According to r2SCAN+U, the (10-11) facet of Ba10 Ni5 O30 Ta4 (#166) (spin-restricted) has a surface energy of 0.89 J/m².
At the DFT (r2SCAN) level, Al2 In2 Pd7 Pt1 (#6) shows a volume of 15.5 Å³ per atom.
At the r2SCAN+U level, Sr39LaCu15HgO64 (C2) shows a magnetic moment of 0.00 μB per atom.
According to DFT (r2SCAN), the (11-21) facet of B1 O2 Sc3 (#194) (remark: perhaps lowered by a distortion) has a surface energy of 0.53 J/m².
At the DFT (r2SCAN) level, C8 Hf1 Mo15 (#1) shows a magnetic moment of 0.00 μB per atom.
According to r2SCAN+rVV10, CdZn3Te4 (P-43m) has a magnetic moment of 0.00 μB per atom.
At the DFT (r2SCAN) level, the (401) facet of Mn1 Ni2 (#12) shows a work function of 4.66 eV.
At the DFT (r2SCAN) level, Al8CO4N4 (P63mc) shows a volume of 10.2 Å³ per atom.